DFT results

crystal, symmetry, theory, remark, mixing enthalpy with respect to R-3m Y2CrN and R-3m Y2AlN [meV atom⁻¹], Poisson's ratio (Voigt–Reuss–Hill average), polycrystalline longitudinal sound velocity [km s⁻¹], transverse wave speed c_T in a polycrystalline solid [km s⁻¹], Debye temperature (elastic) [K]
Y6AlCr2N3, C2/m, GGA-PBEsol, not the ground state, -13.93, 0.246, 5.161, 2.997, 369.4